First-principles data

crystal; space group; system; functional; average DOS within approximately ±0.2 eV of the Fermi level [states/eV per atom]
TiVGe₂Si₂; C2, No. 5; (100)-oriented surface, d_slab = 6.2 Å; DFT-PBEsol; 0.697
PtAg3; Pm-3m; (111) surface, 9.3 Å film; PW91; 0.275